Calculated properties

Task: estimate the r2SCAN+D3(BJ)-ATM result for ordered In$_{0.2}$Ga$_{0.4}$Al$_{0.4}$P [I$\bar{4}$m2].
Answer: calculated widest gap near the Fermi level 1.649 eV and calculated gap between filled and empty levels 1.649 eV

Task: estimate the HISS result for a (100) film of Al2BP3 (about 7 Å thick (on the ordered crystal's own axes), with N for the outermost P).
Answer: calculated smallest direct gap 1.824 eV

Task: estimate the LDA result for an isolated sheet of I$_7$Nb$_3$Te [P3m1] (2 layers thick) (remark: doubtful: the gap is so narrow that the bands may be crossed or inverted).
Answer: calculated smallest direct gap 0.144 eV

Q: What does r²SCAN give for an As$_\text{O}$ center (2-fold site) in Ba$_5$Cr$_5$O$_{14}$ [P$\bar{3}$m1] (1 in every 14 substituted) (remark: not the ground state)?
A: The substitution energy is 4.7 eV.

Task: estimate the N12 result for the (110) facet of ordered Sr$_{0.8}$Ca$_{0.2}$Te [I4/mmm] (d$_{slab}$ = 13.1 Å) (remark: doubtful: it includes the strain energy of another functional's geometry).
Answer: surface energy 0.3 J/m2

Task: estimate the HSE12 result for a Re$_\text{Mo}$ center in CGa$_2$Mo$_2$ [P6$_3$/mmc] (1 in every 16 substituted).
Answer: density of states within about 0.4 eV of the Fermi level 0.249 states/eV per atom

Q: What does TASK give for AgLi$_5$O$_4$ [C2/m]?
A: The onset of strong absorption (10 per μm) is 2.620 eV, the reflectance at 589 nm is 15.31 %, the refractive index at 589 nm is 2.286, the extinction coefficient at 589 nm is 0.006, the refractive index at 193 nm is 1.458 and the extinction coefficient at 193 nm is 0.005.

Q: What does HSE06 give for a neutral V$_\text{Ga}$ center (site 1 of 2) in ordered In$_{0.25}$Ga$_{0.5}$Al$_{0.25}$As [I$\bar{4}$] (supercell size: 32 atoms)?
A: The calculated widest gap near the Fermi level is 1.102 eV and the calculated gap between filled and empty levels is 0.000 eV.